At the hybrid DFT (HSE06) level, Hf2Zr4S3 (space group P-1) shows a DOS near EF (about ±0.4 eV) of 0.282 states/eV per atom and an E_mix (ref. Zr2S and Hf2S, both P-3m1) of 0.422 meV/atom.
At the MN12-SX level, AuBiNi (space group F-43m) shows a DOS near EF (about ±0.4 eV) of 0.339 states/eV per atom.
At the N12 level, the point defect Ca_{Ba} in BaSi2 (space group P6/mmm) (1/12 substitution) shows a DOS near EF (about ±0.4 eV) of 0.475 states/eV per atom.
At the r²SCAN+D3(BJ) level, the point defect V_{Se}[0] in Sc3Se (space group Pnma) (cell size N_atoms = 32) shows a DOS near EF (about ±0.4 eV) of 1.018 states/eV per atom.
According to DFT (r2SCAN), beta-Hg (remark: doubtful: it relaxed to a cell whose proportions differ from the given one's by over 8%) has a DOS near EF (about ±0.4 eV) of 0.163 states/eV per atom.
At the HSE06+D3(BJ) level, NbS10W4 (space group Cm) shows a DOS near EF (about ±0.4 eV) of 0.176 states/eV per atom.
According to OFR2, the point defect V_{Zn}[0] in GaPd2SrZn (space group I-4m2) (cell size N_atoms = 25) has a DOS near EF (about ±0.4 eV) of 0.443 states/eV per atom.
At the WC level, the point defect S_{N} in Al2CNTa4 (space group P-3m1) (1/4 substitution) shows a DOS near EF (about ±0.4 eV) of 0.371 states/eV per atom.
At the hybrid DFT (HSE06) level, the point defect W_{Ti} in AlGe2LaTi (space group I-4m2) (1/5 substitution) shows a DOS near EF (about ±0.4 eV) of 0.468 states/eV per atom.
According to rSCAN, Al2SiZr (space group I4/mmm) has a DOS near EF (about ±0.4 eV) of 0.344 states/eV per atom.
At the DFT (PBEsol) level, the point defect Ge_{Fe} in fcc Fe (1/27 substitution) (remark: doubtful) shows a DOS near EF (about ±0.4 eV) of 1.374 states/eV per atom, a spin polarization P close to the Fermi level of -0.13 %, a total magnetization of the cell of 8.659 μ_B and a highest spin magnetic moment among all atomic sites of 1.320 μ_B.
According to HSEsol, Pt substituting for Pd in Sr2Pd2Ag (space group P4/mbm) (1 in 12) has a DOS near EF (about ±0.4 eV) of 0.379 states/eV per atom.